DFT results

## hexagonal SrAu5 in P6/mmm, #191, neutral V(Au) defect (8-fold site), supercell size: 54 atoms, chemical potential limit: Au-rich
DFT-LDA results
remark: doubtful: it includes the strain energy of another functional's geometry
formation energy: 1.56 eV

## zinc-blende gallium monophosphide, neutral O(i) defect, supercell size: 32 atoms, chemical potential limit: Ga-rich
DFT (PBEsol) results
formation energy: -1.19 eV

## TiO2(B) in C2/m, neutral O vacancy (site 2 of 4), 36-atom cell, O-rich
DFT (PBE) results
formation energy: 4.90 eV

## rhombohedral ordered Ta0.5Nb0.5W2.5Mo0.5 in R3m, #160, neutral V(W) defect (next to 1 Mo, 1 Nb, 3 Ta and 9 W), 32-site supercell, all Δμ = 0 relative to the elemental phases
rVV10 results
remark: doubtful: it includes the strain energy of another functional's geometry
formation energy: 3.30 eV

## ThCr2Si2-type KNi2Se2 in I4/mmm, #139, neutral V(Ni) defect, 25-site supercell, all Δμ = 0 relative to the elemental phases
PET-OMat-S (machine-learned potential) results
formation energy: 0.18 eV

## alpha-elemental tin in Fd-3m, #227, neutral Cu(i) defect, 32-site supercell, all Δμ = 0 relative to the elemental phases
PET-MAD-S 1.6 (machine-learned potential) results
formation energy: 1.24 eV

## monoclinic Mg6SeSTe4 in C2/m, #12, neutral S(i) defect, 36-site supercell, all Δμ = 0 relative to the elemental phases
PET-OMAD-S (machine-learned potential) results
formation energy: 0.48 eV

## trigonal ordered CdS0.5Se0.5 in P3m1, #156, neutral V(S) defect, 36-site supercell, all Δμ = 0 relative to the elemental phases
PET-MAD-S 1.6 (machine-learned potential) results
formation energy: 3.01 eV

## SrCu2Ge2 in I4/mmm, neutral Ge vacancy, 25-atom cell, from the pure elements
DFT (PBEsol) results
formation energy: 2.05 eV

## triclinic HfTi2NbN4 in P-1, #2, neutral V(N) defect (next to 2 Hf, 1 Nb and 3 Ti), 32-site supercell, all Δμ = 0 relative to the elemental phases
DFT (PBEsol) results
formation energy: 2.84 eV

## monoclinic GeSi2N4 in Cc, #9, neutral Ge(Si) defect (site 2 of 2), 28-site supercell, all Δμ = 0 relative to the elemental phases
PBE+D3(BJ) results
remark: doubtful: it includes the strain energy of another functional's geometry
formation energy: 2.29 eV

## MgCdSn2O6 in R3, neutral Li interstitial, 40-atom cell, from the pure elements
MACE-MPA-0 (machine-learned potential) results
formation energy: -1.24 eV

## rhombohedral B2NP in R3m, #160, neutral B(i) defect, 28-site supercell, all Δμ = 0 relative to the elemental phases
DFT (PBEsol) results
formation energy: 1.91 eV

## TiVGe4 in F222, neutral Ti vacancy, 36-atom cell, from the pure elements
r²SCAN+SOC results
remark: doubtful: it includes the strain energy of another functional's geometry
formation energy: 2.65 eV

## trigonal Y3C2I in P-3m1, #164, neutral V(I) defect, 24-site supercell, all Δμ = 0 relative to the elemental phases
LAK results
remark: doubtful: it includes the strain energy of another functional's geometry
formation energy: 2.97 eV

## rhombohedral ordered Hf1.5Ti0.5CN in R3m, #160, neutral V(Hf) defect (site 3 of 3), 32-site supercell, all Δμ = 0 relative to the elemental phases
rev-vdW-DF2 results
remark: doubtful: it includes the strain energy of another functional's geometry
formation energy: 5.74 eV